Calculated properties

| Formula | Space group | Theory | Result |
|---|---|---|---|
| rhombohedral KTl2BiBr6 | R3, No. 146 | r2SCAN+rVV10 | mean Bader atomic volume of potassium 21.2 Å^3; mean Bader atomic volume of thallium 35.5 Å^3; mean Bader atomic volume of bismuth 22.0 Å^3; mean Bader atomic volume of bromine 41.7 Å^3 |
| tetragonal SrAgF4 | I41/a, No. 88 | r²SCAN | CBM effective mass 8.10 m0 |
| trigonal Ba3ScTi2O9 | P-3m1, No. 164 | r²SCAN | Fermi-level DOS projected onto Ba 5d orbitals (per eV per Ba atom) 0.033; Fermi-level DOS projected onto Sc 3d orbitals (per eV per Sc atom) 0.009; Fermi-level DOS projected onto Ti 3d orbitals (per eV per Ti atom) 0.010; Fermi-level DOS projected onto O 2p orbitals (per eV per O atom) 0.54 |
| tetragonal CaPd2Zn2 | I4/mmm, No. 139 | r²SCAN | imaginary dielectric function ε_2 (interband only) at 3 eV 7.7; imaginary dielectric function ε_2 (interband only) at 5 eV 4.0 |
| orthorhombic BaCaCu10 | Pmmm, No. 47 | r²SCAN | imaginary dielectric function ε_2 (interband only) at 3 eV 7.6; imaginary dielectric function ε_2 (interband only) at 5 eV 5.1 |
| monoclinic FePSe | P21/c, No. 14 | HSE06 | theoretical band gap 2.1 eV |
| monoclinic Mn4FeO8 | C2/m, No. 12 | r2SCAN+U | energy above the hull (EAH) 92 meV/atom; mass per unit volume 4.43 g/cc |
| Y6AgSi2S14 | P1 | HSE06 | theoretical band gap 0.8 eV |
| LiH2PO2 | C2/m | r2SCAN+rVV10 | formation energy -1.5 eV/atom |
| tetragonal Sr2Ag2SeSF2 | P4mm, No. 99 | r²SCAN | average Ag Bader charge 0.27 e; average Sr Bader charge 1.64 e; average Se Bader charge -1.01 e; average S Bader charge -1.08 e; average F Bader charge -0.86 e |
| rhombohedral Sb3As2 | R-3m, No. 166 | r2SCAN+rVV10 | ρ × λ (worst axis) 7.65 ×10⁻¹⁶ Ω m² |
| P-gold(I) bromide | - | r2SCAN+SOC | r2SCAN gap with SOC 1.75 eV |